Simulation summary

r2SCAN on HSE06 geometries predicts that substitutional Cu (Cu(Ge)) in Ge (at the measured lattice, charge 0, spin 1/2, about Cs symmetry, nucleus: Ge with 4 Ge at 2.45 to 2.47 Å, 6.12 Å from the atom with the most spin, mean of 4 alike) (remark: probably depends on the cell's size; sensitive to the k-mesh) has a net spin within the atom's Voronoi cell of 0.016 electrons.
ωB97X-D3(BJ) predicts that the gas-phase abstraction Ti(CH3CH(CH3)O)4 + OH → Ti(CH3CH(CH3)O)3(CH3C(CH3)O) + H2O has a reacting C-H bond length in reactant 1 of 1.11 Å, a first-reactant Mayer bond order for the C–H bond that undergoes reaction of 0.93, a net charge on the Ti atom in reactant 1 by Hirshfeld partitioning of 0.60 e and a C Hirshfeld charge (reaction site, first reactant) of 0.04 e.
optB88-vdW//rev-vdW-DF2 predicts that the reaction CH2OH* → CH2* + OH* on Rh(100) (remark: not checked against measurements) has a reaction energy E_rxn, non-interacting separate adsorbates of -0.44 eV.
PBEsol on HSE06 geometries predicts that an Y dopant on a Ti site neighboring an Al dopant on a Ti site (Y(Ti)–Al(Ti)) in anatase TiO2 (space group I41/amd, No. 141) (charge -1, spin 1/2, about Cs symmetry, nucleus: Al with 6 O at 1.85 to 2.03 Å, part of the defect, 2.03 Å from the atom with the most spin) (remark: this charge is never the stable one) has a ²⁷Al C_Q of -4.59 MHz and a net spin within the atom's Voronoi cell of -0.006 electrons.
HSE06 predicts that substitutional Sn neighboring substitutional O (Sn(C)–O(C)) in diamond (C) (charge +1, spin 1/2, about Cs symmetry, nucleus: C with 4 C at 1.53 to 1.54 Å, 3.7 Å from the atom with the most spin, mean of 2 alike) has a ¹³C isotropic hyperfine parameter a_iso of 11.0 MHz, a dipolar ¹³C hyperfine coupling constant T (A∥ = a_iso + 2T) of 1.58 MHz, a net spin within the atom's Voronoi cell of 0.011 electrons, a PAW-sphere s spin population of the atom of 0.002 electrons and a p contribution to the site's PAW-sphere spin magnetisation of 0.006 electrons.
r2SCAN+rVV10 gives zinc blende GaN with Sr on 16.7% of the cation sites and Ti on 16.7% of the cation sites (stress-free, one quasi-random Ga32Sr8Ti8N48 cell) (remark: not checked against measurements) a lattice constant a of 4.671 Å.
rev-vdW-DF2 predicts that HCOO adsorbed on Mo(110) precovered with 1.1 PhMe per nm² (1.75 nm² surface supercell) (remark: this method missed its lab check on clean surfaces) has a formation energy referenced to gas-phase H2O, CH4 and H2 of -0.21 eV.
r²SCAN predicts that an N vacancy with added OH near the interface of Al2O3 on GaN(0001) (interface 1 (Al2O3 on Ga-polar GaN(0001)), 1.5 Å into the GaN) (remark: one site in one model; the defect moves or rebonds away from this site; includes a wider rearrangement of the stack; a lower state of another sort isn't counted; the passivant doesn't stay bonded at the defect; not checked against measurements) has an E_b(OH) relative to the isolated OH radical, E_b > 0 if bound, E_F = E_V of GaN of 2.94 eV.
r2SCAN+rVV10 + harmonic transition-state theory on rescaled r2SCAN geometries and vibrations gives C(i) diffusion in orthorhombic RhSi (space group Pnma, No. 62) (along [010], the slowest diffusion direction) (remark: not checked against measurements) a log₁₀[D(100 °C)/(m² s⁻¹)] of -23.7, a log₁₀[D(400 °C)/(m² s⁻¹)] of -16.0, a log₁₀[D(800 °C)/(m² s⁻¹)] of -12.4, an apparent activation energy of the diffusion coefficient at 400 °C of 1.28 eV and a log10 of the diffusion pre-exponential factor D_0 (m²/s) at 400 °C of -6.4.
ωB97M-V//ωB97X-D3(BJ) gives the gas-phase dissociation Si(NMe2)2(NEtMe)⁺ → Si(NMe2)(NEtMe) + NMe2⁺ (rearranged) (remark: not checked against measurements) a 0 K dissociation energy of 2.89 eV.
PBE0-D3(BJ)//ωB97X-D3(BJ) predicts that the gas-phase dissociative ionization e⁻ + B(NH2)(NHtBu)2 → B(NHtBu)2 + NH2⁺ + 2 e⁻ (remark: not checked against measurements) has a 0 K thermochemical limit for the reaction of 16.07 eV.
DD-PBE0 on HSE06 geometries gives a Ca dopant on an Al site (Ca(Al)) in AlN (charge +1, spin 1, about Cs symmetry, nucleus: Ca with 5 N at 2.16 to 2.85 Å, part of the defect, 2.23 Å from the atom with the most spin) (remark: the isotropic part lacks core polarization) a ⁴³Ca Fermi-contact hyperfine constant of -20.8 MHz and an anisotropic ⁴³Ca hyperfine constant b (A∥ = a + 2b) of 3.49 MHz.
r2SCAN+rVV10//rev-vdW-DF2 predicts that the reaction SiH3N(CH3)2* → SiH2N(CH3)2* + H* on Si-terminated TaSi2(10-12) precovered with 7.9 CH3 per nm² (1.53 nm² surface supercell) (remark: the same calculation in rev-vdW-DF2 missed its lab check on clean surfaces' barriers; the layer has a lower arrangement that the search missed; the surface itself rearranges; it binds differently on the clean surface) has a ΔΔE_TS (covered − clean, each vs. gas phase) of 2.08 eV.
DD-PBE0 on HSE06 geometries gives a Hf dopant on a Si site neighboring a Ge dopant on a Si site (Hf(Si)–Ge(Si)) in β-Si3N4 (charge -1, spin 1/2, about C1 symmetry, nucleus: Hf with 5 N at 2.00 to 2.66 Å, part of the defect and with the most spin) (remark: hardly checked against measurements for such a metal; this charge is never the stable one; the orbital term is left out, and may be large; the isotropic part lacks core polarization) an isotropic component of the ¹⁷⁷Hf hyperfine tensor of 37.3 MHz and an axial part (A∥ − A_iso)/2 of the ¹⁷⁷Hf hyperfine tensor of 16.2 MHz.
r2SCAN+rVV10 gives the band of the O-H stretch of hydrogen-bonded OH bonded to Hf and two La (one mode per cell) at the reacting site after the step O-H* + HfCl4 → O-HfCl3* + HCl on hydroxyl-covered (0001) facet of hexagonal-phase La2O3 (10.0 OH/nm²) (1.2 nm² supercell) (remark: such values missed their lab check in r2SCAN+rVV10; one of several forms of this termination; the product may have lower forms) a harmonic frequency ω of 3608 1/cm and a harmonic frequency with H replaced by D of 2627 1/cm.
DD-PBE0 on HSE06 geometries predicts that a Ru dopant on a Ga site (Ru(Ga)) in GaN (charge +2, spin 1/2, about Cs symmetry, nucleus: N with 1 Ru at 1.88 Å and 3 Ga at 2.02 to 2.07 Å, 1.88 Å from the atom with the most spin) has a ¹⁴N Fermi contact hyperfine constant of 0.33 MHz, an axial part b of the ¹⁴N hyperfine interaction (A∥ = a_iso + 2b) of 4.10 MHz, a ¹⁴N quadrupole coupling constant e²qQ/h of 1.30 MHz and a net spin within the atom's Voronoi cell of 0.062 electrons.
ωB97M-V with measured sublimation enthalpies predicts that the reaction 1/4 [CuCl]4(g) + 1/2 HCOOH(g) → Cu(s) + 1/2 CO2(g) + HCl(g) (remark: this method missed its lab check) has a reaction enthalpy ΔH at T = 298 K of -0.01 eV.
r2SCAN on HSE06 geometries predicts that a Ta dopant on a Hf site neighboring a Sc dopant on a Hf site (Ta(Hf)–Sc(Hf)) in ordered Hf0.5Zr0.5O2 (space group Pc, No. 7) (polar orthorhombic phase, Hf and Zr in alternate (001) planes, charge +1, spin 1/2, about C1 symmetry, nucleus: Sc with 7 O at 2.11 to 2.42 Å, part of the defect, 2.16 Å from the atom with the most spin) has a net spin within the atom's Voronoi cell of -0.012 electrons.
HSE06 on r2SCAN geometries gives a Zn atom (bonded to 4 O at 1.91 to 2.06 Å) in gallium zinc oxide (amorphous, 1 Ga per 5 Zn) (pristine, quenched model 5) (remark: such values missed their lab check; a learned potential made the glass) a ⁶⁷Zn C_Q of -22.8 MHz.
HISS gives a Co dopant on an Al site (Co(Al)) in corundum (Al2O3) (spin magnetic moments of 0 and 1 μB in charge states 0 and -1, respectively, metastable in charge state -1) (remark: a lower electronic state was found; from an extrapolated curve; such barriers missed their lab check, and real ones can be far lower) a classical barrier to electron trapping by the defect in charge state 0, from configuration-coordinate curves of 2.13 eV.
rev-vdW-DF2 gives the reaction TaF5* → TaF4* + F* on Al-terminated Al3Ta(110) precovered with 2.9 C2H5 per nm² (1.4 nm² surface supercell) (remark: this method puts whole depositions too far uphill) a reaction energy E_rxn, non-interacting separate adsorbates of -0.11 eV.
binary-encounter-Bethe (BEB) theory on G0W0 levels//ωB97X-D3(BJ) gives gaseous PtF6 (name: platinum hexafluoride) (remark: not checked against measurements) an electron-impact ionization rate constant (Maxwellian EEDF, T_e = 2 eV) of 2.7e-17 m³/s, an electron-impact ionization rate constant (Maxwellian EEDF, T_e = 3 eV) of 4.8e-16 m³/s, an electron-impact ionization rate constant (Maxwellian EEDF, T_e = 5 eV) of 5.7e-15 m³/s and an electron-impact ionization rate constant (Maxwellian EEDF, T_e = 10 eV) of 4.7e-14 m³/s.
HSE06 predicts that low-density amorphous InGaZnO4 (mass density 4.75 g/cm³) containing an O_i defect (mean of the values at the individual sites) (remark: a learned potential made the glass; not checked against measurements; a lower hop is often missed) has a lowest single-hop barrier (charge -2, the spare oxide ion moves on) of 0.73 eV.
r²SCAN predicts that cubic CaO (space group Fm-3m, No. 225) (under [111] uniaxial tensile stress) (remark: past the first instability in r2SCAN) has a transverse strain ε_[1-10] under an applied tensile strain of 20% of -1.9 %, a transverse strain ε_[1-10] under an applied tensile strain of 22.5% of -1.7 %, a transverse strain ε_[1-10] under an applied tensile strain of 25% of -1.5 %, a transverse strain ε_[1-10] under an applied tensile strain of 27.5% of -1.1 %, a transverse strain ε_[1-10] under an applied tensile strain of 30% of -0.7 % and a transverse strain ε_[1-10] under an applied tensile strain of 32.5% of -0.4 %.
LDA gives sulfur-substituted Zn0.67Mg0.33O in the wurtzite structure at an anion-site concentration of 4.17% (stress-free, single Zn32Mg16O46S2 special quasirandom structure, collective polarization reversal through the hexagonal-BN-like intermediate) (remark: the same calculation in r2SCAN+rVV10 missed its lab check; real films switch at far lower fields) an intrinsic coercive field from max. dE/dP along the path, forward switching of 12.9 MV/cm and an intrinsic coercive field from max. dE/dP along the path, backward switching of 11.9 MV/cm.
PBEsol gives planar-constrained hexagonal h-Zn0.67Mg0.33O doped with Ge on 4.17% of cation sites and charge-balanced by 4.17% cation vacancies (fully relaxed Zn28Mg16Ge2O48 supercell, one special quasi-random structure) (remark: not checked against measurements) a ΔE vs. wurtzite (B4) of 22.9 meV per formula unit.
r²SCAN gives an In atom (bonded to 5 O at 2.07 to 2.25 Å) in amorphous In-Ga-Zn oxide (In:Ga:Zn = 5:1:3) (defect-free, quenched sample 6) (remark: such values missed their lab check, which had only other elements; a learned potential made the glass) a ¹¹⁵In C_Q of -121 MHz and an EFG asymmetry parameter η of 0.55.
r²SCAN predicts that a Ge dangling bond (backed by two Ge and one Si) near the interface of SiO2 on relaxed Si0.25Ge0.75(001) (0.5 Å into the Si0.25Ge0.75 from interface 2, total charge 0, reaction: Ge• + HCl → Ge-Cl + H) (remark: one path at one site in one model; a route with other bond changes is lower; only H's modes are counted; not checked against measurements) has a zero-point energy of the transition state minus that of the reactant state, with hydrogen of -0.183 eV, a ZPE correction to the forward barrier (D) of -0.129 eV, a change in reverse barrier height due to zero-point energy, H case of -0.023 eV, a zero-point energy correction to the reverse barrier for deuterium of -0.017 eV, a zero-point energy correction to the reaction energy, with hydrogen of -0.160 eV and a ZPE correction to the reaction energy (D) of -0.113 eV.
r2SCAN with HSE06 band edges gives a C dopant on an O site (C(O)) in orthorhombic ordered Mg0.5Zn0.5O (space group Pmc21, No. 26) (ordered alloy, substitution at a 2a site surrounded by 2 magnesium and 2 zinc atoms, on average 1.98 Å away) (remark: such peaks were too low in GaN) a PL band maximum ħω_max for radiative capture of a CBM electron in charge state +1 of 1.24 eV.
HSE06-D3(BJ)//r2SCAN+rVV10 gives the reaction O-H* + Si3H8 → O-SiH2(SiH3)* + SiH4 (first ligand exchange) on monoclinic HfO2(-111) hydroxylated to 2.3 terminal OH/nm² and 2.3 bridging OH/nm² (1.31 nm² surface cell) a calculated HOMO–LUMO gap of the thin slab before reaction (including surface states) of 5.93 eV, a position of the slab's highest filled level on the vacuum scale prior to the reaction step of -7.75 eV, a lowest unoccupied eigenvalue of the slab prior to the step (E_vac = 0) of -1.82 eV, a calculated E_LUMO − E_HOMO of the thin slab in the TS configuration (surface states counted) of 3.59 eV, a calculated band gap of the thin slab after the reaction step (surface states included, any gas-phase product removed) of 5.90 eV and a vacuum-referenced highest occupied level of the reacted slab once any volatile product has desorbed of -7.56 eV.
RPBE on rescaled r2SCAN geometries predicts that F bound to the C vacancy in cubic ZrC (space group Fm-3m, No. 225) (F neighboring 6 Zr, incl. C vacancy formation, μ_F from HF with H2 as product, μ_C from pure C) (remark: not checked against measurements) has an energy of solution ΔE_sol (ZPE not included) of -0.61 eV and a ΔE_sol (with r2SCAN ZPE correction) of -0.67 eV.
r2SCAN+rVV10 predicts that the band of the symmetric Ge-H stretch of GeH3 bonded to Ge (2 modes per cell) at the reacting site after the step Ge2H6(g) → GeH3* + GeH3* (at two bonded surface atoms (bare Ge and bare Ge)) on otherwise H-saturated Si(110) surface (1.3 nm² supercell) (remark: the product may have lower forms) has an ω_harm (lowest mode of the band) of 2110 1/cm, a max. harmonic freq. in the band of 2115 1/cm, a vibrational wavenumber (harmonic, probing field normal to the surface) of 2115 1/cm and a harmonic wavenumber for an electric field parallel to the surface of 2110 1/cm.